Calculated properties

HSE06 gives Ge1 Ti2 (I4/mmm, No. 139) (remark: doubtful: it includes the strain energy of another functional's geometry) a relative energy E_rel (reference: P6̄2m structure) of 74.11 meV atom⁻¹.